Computed values

Formula & Case & Method & Remark & Energy of the same dissociation (from the separated reactants to its lowest product found, which may be bonded otherwise than in the equation) [eV] \\
\hline
monolayer MoS2, with one top S in 16 missing & etch step CHF3(g) → CHF2 (on 1 S) + F (on 2 Mo) (CHF3 breaking its C-F bond), 1.40 nm^2 surface supercell & rev-vdW-DF2//r2SCAN+rVV10 & not checked against measurements & 0.82 \\